Simulation summary

Q: What does r²SCAN give for a •N≡Si2Ga dangling bond with an added H, near the interface of Si3N4 on polar-face GaN (1.3 Å into the amorphous Si3N4 from interface 1, the Ga face, (0001), of GaN against Si3N4) (remark: one site in one model; a lower structure may be missing; not checked against measurements)?
A: The E_b vs. free H atom (E_F = E_v + E_g/2 in GaN, > 0 if bound) is 3.81 eV and the energy gain on capture of a neutral H atom from vacuum (Fermi level at the GaN conduction-band minimum, positive if exothermic) is 2.62 eV.

Q: What does HSE06 give for a C dangling bond (backed by three Si, a C adatom on the hollow site) with added H near the interface of SiO2 on the polar faces of 4H-SiC (model 3) (0.4 Å into the amorphous SiO2 from interface 1, the Si face, (0001), of 4H-SiC against SiO2) (remark: one site in one model; a lower structure may be missing; this method missed its lab check)?
A: The E_bind of H (isolated-atom reference, positive = stable against loss of the atom), same charge 0 with and without the atom is 4.72 eV, the E_bind of H (isolated-atom reference, positive = stable against loss of the atom), same charge -1 with and without the atom is 3.36 eV, the energy released on capture of an isolated hydrogen atom from vacuum (E_F − E_V = 0 in 4H-SiC) is 4.56 eV, the BE w.r.t. free H atom (positive = bound, midgap E_F in 4H-SiC) is 4.72 eV and the BE w.r.t. free H atom (positive = bound, E_F at 4H-SiC CB edge) is 3.72 eV.

Q: What does HSE06 give for platinum substituting for silicon with added hydrogen close to the interface between Si4O5N2 and Si(001) (3.4 Å into the Si from interface 1) (remark: one site in one model; not checked against measurements)?
A: The E_bind of H (isolated-atom reference, positive = stable against loss of the atom), same charge +1 with and without the atom is 2.48 eV, the E_bind of H (isolated-atom reference, positive = stable against loss of the atom), same charge 0 with and without the atom is 2.27 eV, the E_bind of H (isolated-atom reference, positive = stable against loss of the atom), same charge -1 with and without the atom is 2.53 eV, the E_bind of H (isolated-atom reference, positive = stable against loss of the atom), same charge -2 with and without the atom is 2.46 eV, the BE relative to gas-phase atomic H (E_F − E_V = 0 in Si, positive = favorable binding) is 2.48 eV and the dissociation energy to release a free H atom with the Fermi level at midgap of Si (positive if bound) is 2.27 eV.

Q: What does r²SCAN give for C_O + H near the interface of amorphous Al2O3 on amorphous InGa3Zn2O8 (1.0 Å into the amorphous InGa3Zn2O8 from interface 1) (remark: one site in one model; not checked against measurements)?
A: The E_bind of H (isolated-atom reference, positive = stable against loss of the atom), same charge -1 with and without the atom is 4.24 eV.

Task: estimate the r²SCAN result for N_O + H near the interface of amorphous Al2O3 on amorphous InGaZn4O7 (2.2 Å into the amorphous InGaZn4O7 from interface 1) (remark: one site in one model; the passivant doesn't stay bonded at the defect; its depth differs with its charge; not checked against measurements).
Answer: E_bind of H (isolated-atom reference, positive = stable against loss of the atom), same charge +1 with and without the atom 4.51 eV

Q: What does r²SCAN give for an O vacancy with added H near the interface of Al2O3 on In-terminated InAs(001) (0.4 Å into the amorphous Al2O3 from interface 1, the upper cation-terminated (001) face of InAs against Al2O3) (remark: one site in one model; includes a wider rearrangement of the stack; a lower structure may be missing; not checked against measurements)?
A: The hydrogen binding energy referenced to the free atom (Fermi energy at the InAs valence-band maximum, positive if favourable) is 2.75 eV, the E_b vs. free H atom (E_F = E_v + E_g/2 in InAs, > 0 if bound) is 2.75 eV and the energy gain on capture of a neutral H atom from vacuum (Fermi level at the InAs conduction-band minimum, positive if exothermic) is 2.75 eV.